DFT results

| compound | space group | case | functional | remark | result |
|---|---|---|---|---|---|
| gas-phase dissociative ionization e⁻ + Cu(nacnac)(SMe2) → Cu(SMe2) + nacnac⁺ (rearranged) + 2 e⁻ | - | nacnac: N,N'-dimethyl-2,4-pentanediiminato | B2GP-PLYP-D3(BJ)//ωB97X-D3(BJ) | not checked against measurements | thermochemical threshold at 0 K 8.59 eV |
| hydroxylated monoclinic HfO2(-111), with 2.3 terminal OH and 2.3 bridging OH per nm², after 3.1 exchanges per nm² of OH for Cl | - | one impact of a neutral 25 eV Ar atom, incident along the normal, on a line that passes 0.33 Å from Hf 1.4 Å below the top and 1.66 Å from O 0.9 Å below the top, slab at 0 K, at the moment of the greatest force on the projectile | r2SCAN+rVV10 on r2SCAN geometries | not checked against measurements; one trajectory, not a mean | PE vs. resting slab + distant projectile 20.37 eV |
| amorphous In-Ga-Zn oxide (In:Ga:Zn = 2:3:1) | - | In atom (neighbours O at 2.07, 2.09, 2.13, 2.15 and 2.26 Å; nearest metal Zn at 3.16 Å; 4.34 Å from the defect) at an O vacancy holding one H (charge 0; as H on metal; the missing O was bonded to 2 In and 2 Ga; nearest metals Ga at 2.0 Å, In at 2.1 Å, Ga at 2.2 Å, In at 2.2 Å and Zn at 3.4 Å) | r2SCAN meta-GGA | not checked against measurements; a learned potential made the glass; it may ionize in a larger cell; this method's Ga and In couplings were 30 to 70% too small in two measured radicals; the isotropic part lacks core polarization; this form is never the stable one in HSE06 | A<sub>iso</sub>(¹¹⁵In) 200 MHz; weakest principal hyperfine coupling to the indium-115 nucleus 199 MHz; intermediate-magnitude principal value of the ¹¹⁵In hyperfine tensor 200 MHz; largest-magnitude eigenvalue of the In-115 hyperfine matrix 202 MHz |
| 3C-SiC | F-43m | O on C's site next to interstitial H, 3C polytype, charge +1, C2v symmetry, local vibrational mode: the highest of 3 | RPBE at r2SCAN's lattice | - | vibrational wavenumber in the harmonic approximation using a cell with 90 sites and a single k point 1904 cm^-1 |
| zinc-blende GaP | - | H<sub>i</sub>–Cd<sub>Ga</sub> pair, ground-state configuration in each charge state | r2SCAN meta-GGA | the pair may not be bound; not checked against measurements | transition level (0/2−) above E<sub>v</sub> 1.66 eV; shift per unit pressure of the (0/-2) defect level measured from the valence band edge, E<sub>T</sub> − E<sub>V</sub> -17 meV/GPa; pressure coefficient of E<sub>C</sub> − ε(0/-2) -2 meV/GPa |
| CH<sub>3</sub>CH(CH<sub>3</sub>)NCCH<sub>3</sub>(ads) → CH<sub>3</sub>CH(CH<sub>2</sub>)NCCH<sub>3</sub>(ads) + H(ads) on CoSi<sub>2</sub>(110) with mixed Co/Si termination | - | - | harmonic transition-state theory on rev-vdW-DF2 | this method missed its lab check on barriers | log10(k<sub>f</sub>/s⁻¹) at 200 °C 4.8; log10(k<sub>f</sub>/s⁻¹) at 300 °C 6.2; log10(k<sub>f</sub>/s⁻¹) at 400 °C 7.2; log10 of the reverse rate coefficient in s⁻¹ per surface site at 300 °C, for unit coverages of the reacting species 8.1 |
| the reaction SiH3N(CH3)2* → N(CH3)2* + SiH3* on Co/Si-terminated CoSi(100) precovered with 1.9 (EtCp) per nm² | - | 1.56 nm² cell | harmonic transition-state theory on RPBE//rev-vdW-DF2 | only an estimate, as no saddle converged; may be too fast, as any rise to the separated fragments isn't counted | log10 of the reactive sticking probability at 300 °C, assuming no blocking by the layer -10.9 |
| gas-phase ligand exchange Ir(cod)Cp + Al(CH3)3 → Ir(CH3)(cod) + Al(CH3)2Cp | - | cod: 1,5-cyclooctadiene | transition-state theory with Eckart tunneling on ωB97M-V//ωB97X-D3(BJ) | not checked against measurements; in ωB97M-V at 300 °C it's limited by the products' separation, so only an upper bound; part of the path wasn't followed, so the barrier may be higher | log10 of the high-pressure-limit rate constant (cm³ molecule⁻¹ s⁻¹) at 100 °C -33.9; log10 of the high-pressure-limit rate constant (cm³ molecule⁻¹ s⁻¹) at 200 °C -28.4; log10 of the high-pressure-limit rate constant (cm³ molecule⁻¹ s⁻¹) at 300 °C -24.9; log10 of the high-pressure-limit rate constant (cm³ molecule⁻¹ s⁻¹) at 400 °C -22.4 |